Computed values

optB88-vdW predicts that a Si dopant on a N site (Si_N) (site 2 of 7) in monoclinic In₅GaAlN₇ in Cm (1 in 21) (remark: doubtful: it includes the strain energy of another functional's geometry) has a substitution energy of 3.61 eV. GGA-PBEsol gives tetragonal Zn₄TeSe₂S in P4̄2m a density of 5.251 g/cm³, a mean distance to the nearest neighbour of 2.412 Å, a lattice constant a of 5.677 Å, a lattice constant c of 5.683 Å, a mean distance from Se to its 4 nearest neighbours of 2.457 Å and a mean distance from Te to its 4 nearest neighbours of 2.569 Å. GGA-PBE gives the (100) surface of In3As2Sb in Imm2 (6.7 Å film) an ionization energy of 4.80 eV. PBE0@PBE gives the (100) surface plane of tetragonal Ba₂SnPbO₆ in I4/m (11.8 Å film) (remark: doubtful: differences from other cells or methods may come from unequal k-meshes, smearings or other settings) a computed band gap of 2.14 eV.